Simulation summary

Crystal  Symmetry  System  Functional  Average nearest-neighbor distance ⟨d$_{NN}$⟩ [Å]  Vertical distance between the film's topmost and bottommost nuclei [Å]  Shortest interatomic distance d$_{min}$ [Å]
Ru6Pt  R-3m  (10-11) surface, 9.3 Å film  r²SCAN  2.582  8.583  2.542
Sc$_{2}$MgN  P6$_{3}$/mmc, hexagonal  (11$\bar{2}$0) surface plane, 6.4 Å film  r²SCAN  2.323  4.835  2.016
PtTi$_{2}$Si$_{2}$  P4/mbm, tetragonal  (100) surface plane, 9.3 Å film  r²SCAN  2.466  8.159  2.317
Zn$_{3}$SeTe$_{2}$  P6$_{3}$mc, hexagonal  (10$\bar{1}$0) surface plane, 3.6 Å film  HSE06  2.493  2.100  2.385